DFT results

compound & symmetry & case & method & remark & result & expt. \\
\hline
AlB4P4Sb & I-4 & - & HLE17 & - & computed band gap 1.9 eV & - \\
In2C3 & C2/m, No. 12 & - & DFT-r2SCAN & - & crystallographic density Dx 5.508 g/cm3; average nearest-neighbor distance ⟨dNN⟩ 1.685 Å; lattice parameter a 6.165 Å; cell parameter along the b axis 5.359 Å; c-axis lattice parameter 5.594 Å; angle β between the conventional lattice vectors a and c 119.9 ° & - \\
A15 Nb3Rh & - & - & DFT-r2SCAN & - & Poisson's ratio νH in the Hill approximation 0.308; polycrystalline longitudinal sound velocity 6.048 km s⁻¹; transverse acoustic velocity vT in polycrystalline form 3.185 km s⁻¹; Debye temperature derived from elastic moduli 412.0 K & - \\
K2ScRuO6 & Amm2, No. 38 & - & DFT-PBEsol & - & average volume per atom 15 A^3/atom & - \\
AuAg2In & F222, No. 22 & - & SevenNet-0 (machine-learned potential) & - & average volume per atom 19 A^3/atom & - \\
CaTaVO6 & Cm, No. 8 & - & PBEsol+U & doubtful & electron effective mass m* 2.52 m_0 & - \\
Sc2RhZn & Fm-3m, No. 225 & - & DFT-HSE06 & - & softest optical mode frequency at q = 0 (negative if unstable) 88.81 cm-1 & - \\
HfZrTiSe6 & P312 & - & BEEF-vdW & - & E_f -1.2 eV per atom & - \\
Zr4N3 & R-3m & - & PET-MAD-S 1.6 (machine-learned potential) & - & E_f -1.7 eV per atom & - \\
SrSnS2 & Pm, No. 6 & - & DFT-r2SCAN & doubtful: it includes the strain energy of another functional's geometry & E_f -1.5 eV per atom & - \\
K2NaGaI4 & P2/m, No. 10 & - & DFT-PBEsol & - & E_f -1.3 eV per atom & - \\
ZnSnSb2 & I-42d, No. 122 & (110) in-plane biaxial strain of +1.5%, no out-of-plane cell relaxation & DFT-PBEsol & - & softest optical mode frequency at q = 0 (negative if unstable) 46.56 cm-1 & - \\
Ti2IrSi3 & P4/mmm, No. 123 & - & DFT-r2SCAN & - & DOS near EF (about ±0.2 eV) 0.495 states/eV per atom; orientationally averaged unscreened plasma frequency 4.113 eV; ab-plane unscreened plasma frequency 4.324 eV; Drude plasma energy ħω_p along the c axis 3.653 eV; mean ρ0 × λ over crystal directions 13.58 10⁻¹⁶ Ω m²; basal-plane ρλ 11.99 10⁻¹⁶ Ω m² & - \\
GeBiTe3 & P-31m, No. 162 & - & rVV10 & - & G_VRH 12.93 GPa; polycrystalline Young's modulus (Hill) 33.35 GPa; C11 57.00 GPa; C12 19.47 GPa; C13 16.40 GPa; C33 30.68 GPa & - \\
ordered Sr0.75Ca0.25Te & Cmmm, No. 65 & - & PBEsol+D3(BJ) & - & E_f -1.8 eV per atom & - \\
ordered Zn0.5Cd0.25Hg0.25S0.75Se0.25 & Amm2, No. 38 & +1.5% (100) biaxial strain & DFT-PBEsol & - & computed direct gap Eg,dir 0.383 eV & - \\
CaNbNO2 & P4mm, No. 99 & - & DFT (LDA) & - & ε∞ (isotropic average) 5.266; long-wavelength refractive index n∞ averaged over polarisation directions 2.295; ne − no 0.066 & - \\
CuSnF6 & P-1, No. 2 & - & N12-SX & - & computed band gap 4.3 eV & - \\
Sc2Pd2ZnAu & Amm2, No. 38 & - & DFT-r2SCAN & - & DOS near EF (about ±0.2 eV) 0.439 states/eV per atom & - \\
ordered Mg0.5Zn0.5Se & Cm, No. 8 & - & DFT-PBEsol & - & harmonic average of the effective mass of holes over crystal directions 0.349 m_0; G_VRH 20.11 GPa; polycrystalline Young's modulus (Hill) 53.82 GPa; frequency of the highest optical mode at Γ in the computed cell 298.6 cm-1; Poisson's ratio νH in the Hill approximation 0.338; polycrystalline longitudinal sound velocity 4.399 km s⁻¹ & - \\
MgScTa & I4mm, No. 107 & lattice fixed to that of MgScZr & DFT-r2SCAN & - & DOS near EF (about ±0.2 eV) 0.847 states/eV per atom; ⟨vF⟩ 3.194 10⁵ m/s; orientationally averaged unscreened plasma frequency 3.318 eV; ab-plane unscreened plasma frequency 3.905 eV; Drude plasma energy ħω_p along the c axis 1.589 eV; mean ρ0 × λ over crystal directions 16.58 10⁻¹⁶ Ω m² & - \\
Li5Cu & P4/mmm, No. 123 & - & PET-OMAD-S (machine-learned potential) & without LO-TO splitting & ω_max(Γ) 357 cm-1 & - \\
Zn3PCl3 & Pm & - & WC & - & E_f -0.8 eV per atom & - \\
alpha-cristobalite GeO2 & P4_12_12, No. 92 & -1.5% (100) biaxial strain & DFT-PBEsol & without LO-TO splitting & ω_max(Γ) 909 cm-1 & unstrained GeO2 (rutile, P42/mnm): highest zone-centre phonon = 870 cm⁻¹ (B2g Raman) \\